Calculations on Bi substituting for Zr in Hf3Zr2CN4 (I4/mmm) (1 in 10) with PBEsol yield an energy of substitution of 7.3 eV.
Calculations on CoIrGeSi₃ (Cm) with PET-OMat-S (machine-learned potential) yield an average volume per atom of 15 Å³ per atom.
With r²SCAN+rVV10, we obtain for MoSeTe (Imm2) an a-axis length of 3.422 angstrom, a cell length b of 27.59 angstrom and a c lattice constant of 5.907 angstrom.
With SevenNet-l3i5+D3(BJ) (machine-learned potential), we obtain for Ca₈Bi₃AsO₂ (Amm2) a transverse sound velocity vt of the polycrystalline aggregate of 1.796 km s⁻¹ and a ΘD (elastic) of 205.0 K.
Calculations on SrV₂O₅ (Pmmn) with r²SCAN+rVV10 yield a largest on-site spin moment of 0.762 Bohr magnetons.
Calculations on Ag2AlF5 (Immm) with SOGGA yield an electron band mass of 0.52 mₑ.
Calculations on Sc₂Pt₃CuSi₄ (P4̄m2) with OFR2 yield a DOS within ~0.4 eV of EF of 0.445 states/eV per atom.
With HSE06, we obtain for a neutral selenium vacancy (next to 3 Ga and 3 In) in ordered In₀.₈Ga₀.₂Te₀.₆Se₀.₄ (Cm) (30-site supercell) a DOS within ~0.4 eV of EF of 0.310 states/eV per atom.